Computed values

According to GGA-PBEsol, Sr3TiAl2O9 (space group P-3m1, trigonal) ([0001] axis strained uniaxially by +2%) has a V/N of 11.3 Å³/atom. At the HSE06@PBE level, a sheet of Sb2S3 (on the lattice of Sb2Se3) shows an electron affinity of 4.30 eV.